| crystal | space group | method | remark | E_g^dir − E_g (DD-r2SCANH) [eV] |
|---|---|---|---|---|
| monoclinic NaInW2O8 | P2/c | DD-r2SCANH with spin-orbit coupling | - | 0.03 |
| KNaO | P4/nmm | DD-r2SCANH | - | 0.11 |
| NaZnP | P63/mmc | DD-r2SCANH with spin-orbit coupling | - | 0.00 |
| tetragonal Al2MoO6 | P42/mnm | DD-r2SCANH with spin-orbit coupling | - | 0.00 |
| monoclinic Ca2Zr3O8 | C2/m | DD-r2SCANH with spin-orbit coupling | - | 0.11 |
| KHoSe2 | R-3m | DD-r2SCANH | 4f levels left out | 0.93 |
| orthorhombic Sr2VO4Cl | Pbcm | DD-r2SCANH with spin-orbit coupling | - | 0.00 |
| orthorhombic Na2ZnSi2O6 | Fdd2 | DD-r2SCANH with spin-orbit coupling | - | 0.03 |
| monoclinic BaZnGaF7 | P21/c | DD-r2SCANH with spin-orbit coupling | - | 0.02 |
| rhombohedral K2Sn2O3 | R-3m | DD-r2SCANH with spin-orbit coupling | - | 0.00 |
| tetragonal AlAsO4 | I-4 | DD-r2SCANH with spin-orbit coupling | - | 0.00 |
| tetragonal ordered Mg0.4Cd0.6Te0.2S0.8 | I-4m2 | DD-r2SCANH with spin-orbit coupling | - | 0.00 |
| Cu2BeSnSe4 | I-4 | DD-r2SCANH with spin-orbit coupling | - | 0.00 |
| tetragonal CaGaAlSe4 | P4/nbm | DD-r2SCANH with spin-orbit coupling | - | 0.08 |
| orthorhombic BaSi6ON8 | Imm2 | DD-r2SCANH with spin-orbit coupling | - | 0.10 |
| orthorhombic TlSrAsO4 | P212121 | DD-r2SCANH with spin-orbit coupling | - | 0.12 |
| tetragonal ordered Cd0.25Zn0.75Te | I-42m | DD-r2SCANH with spin-orbit coupling | - | 0.00 |
| AgCuCdGeSe4 | I-4 | DD-r2SCANH with spin-orbit coupling | - | 0.00 |
| monoclinic In8Te12S3 | C2/c | DD-r2SCANH with spin-orbit coupling | - | 0.00 |
| orthorhombic Ti2Sn3O10 | Cmm2 | DD-r2SCANH with spin-orbit coupling | - | 0.00 |
| monoclinic Sr2MgUO6 | P21/c | DD-r2SCANH with spin-orbit coupling | - | 0.00 |
| monoclinic ErCuW2O8 | P2/c | DD-r2SCANH | 4f levels left out | 0.19 |
| monoclinic CaBiO2Cl | P21/m | DD-r2SCANH with spin-orbit coupling | - | 0.41 |
| tetragonal TiSnO4 | P-421m | DD-r2SCANH with spin-orbit coupling | - | 0.00 |
| orthorhombic Ti3W2O12 | Pbcn | DD-r2SCANH with spin-orbit coupling | - | 0.11 |
| alpha-Al2O3 | R-3c | DD-r2SCANH | - | 0.00 |
| CaFe2O4-type BaLa2O4 | - | DD-r2SCANH with spin-orbit coupling | - | 0.12 |
| orthorhombic Pd2Se3 | Pmmn | DD-r2SCANH with spin-orbit coupling | - | 0.23 |
| trigonal Sr2SF2 | P-3m1 | DD-r2SCANH with spin-orbit coupling | - | 0.02 |
| tetragonal ordered Mg0.25Hg0.5Cd0.25S | I-42m | DD-r2SCANH with spin-orbit coupling | - | 0.00 |
| alpha-CsReO4 | I41/amd | DD-r2SCANH with spin-orbit coupling | - | 0.00 |
| tetragonal ordered CaHg0.5Zn0.5S2 | I-42m | DD-r2SCANH with spin-orbit coupling | - | 0.13 |